DFT results

With r2SCAN with semicore states, we obtain for an O atom (bonded to 2 Ga and 2 Zn at 1.84 to 2.14 Å) in amorphous In-Ga-Zn-O (In:Ga:Zn = 2:1:3) (defect-free, quenched sample 7) (remark: such values missed their lab check; a learned potential made the glass; the sign means little, as η is near 1) a ¹⁷O quadrupolar coupling constant C_Q of -2.74 MHz.

With LAK on r2SCAN geometries, we obtain for an O atom (bonded to 1 In and 2 Ga; 4.00 Å from the defect) at an O vacancy (charge +2; the missing O was bonded to 4 Ga; nearest metals Ga at 2.2 Å, Ga at 2.3 Å, Ga at 3.1 Å, Ga at 3.1 Å and Ga at 3.1 Å) in amorphous ternary oxide containing indium and gallium in a mole ratio of 1 to 5 (remark: such values missed their lab check; a learned potential made the glass; includes a lasting rearrangement of the glass) a ¹⁷O quadrupolar coupling constant C_Q of 6.12 MHz.

With LAK on r2SCAN geometries, we obtain for an O atom (bonded to 1 In and 3 Zn; 2.62 Å from the defect) at interstitial H (charge -1; as H on metal; nearest metals In at 1.8 Å, Zn at 1.8 Å, Zn at 2.8 Å, Zn at 2.9 Å and Zn at 3.0 Å) in amorphous ternary oxide containing indium and zinc in a mole ratio of 1 to 5 (remark: such values missed their lab check; a learned potential made the glass; usually not the lowest form at this charge) a ¹⁷O quadrupolar coupling constant C_Q of 1.38 MHz.

Calculations on an O atom (bonded to 3 In and 1 Ga at 1.90 to 2.42 Å) in amorphous ternary oxide containing indium and gallium in a mole ratio of 2 to 1 (defect-free, quenched sample 5) with LAK on r2SCAN geometries (remark: such values missed their lab check; a learned potential made the glass) yield a ¹⁷O quadrupolar coupling constant C_Q of -3.27 MHz.

With HSE06 on r2SCAN geometries, we obtain for an O atom (bonded to 2 In and 1 Ga; 2.99 Å from the defect) at an O vacancy (charge +2; the missing O was bonded to 1 In and 2 Ga; nearest metals Ga at 2.0 Å, In at 2.6 Å, Zn at 2.8 Å, Ga at 2.8 Å and Ga at 3.2 Å) in amorphous InGaZnO4 of low density (5.24 g/cm³) (remark: such values missed their lab check; a learned potential made the glass; includes a lasting rearrangement of the glass) a ¹⁷O quadrupolar coupling constant C_Q of 4.09 MHz.

Calculations on an O atom (bonded to 3 Ga and 1 Zn; to 2 Ga and 1 Zn without the defect; 2.84 Å from the defect) at interstitial H (charge -1; as H on metal; nearest metals Ga at 1.5 Å, Zn at 2.0 Å, Ga at 3.0 Å, Ga at 3.3 Å and Ga at 3.3 Å) in amorphous ternary oxide containing gallium and zinc in a mole ratio of 5 to 1 with LAK on r2SCAN geometries (remark: such values missed their lab check; a learned potential made the glass; usually not the lowest form at this charge; includes a lasting rearrangement of the glass) yield a ¹⁷O quadrupolar coupling constant C_Q of 3.29 MHz.

With LAK on r2SCAN geometries, we obtain for an O atom (bonded to 2 In and 2 Ga at 1.94 to 2.27 Å) in amorphous In-Ga-Zn-O (In:Ga:Zn = 3:2:1) (defect-free, quenched sample 4) (remark: such values missed their lab check; a learned potential made the glass) a ¹⁷O quadrupolar coupling constant C_Q of 1.85 MHz.

With LAK on r2SCAN geometries, we obtain for an O atom (bonded to 3 In and 1 Ga at 1.98 to 2.29 Å) in amorphous In-Ga-Zn-O (In:Ga:Zn = 2:3:1) (defect-free, quenched sample 4) (remark: such values missed their lab check; a learned potential made the glass) a ¹⁷O quadrupolar coupling constant C_Q of -0.72 MHz.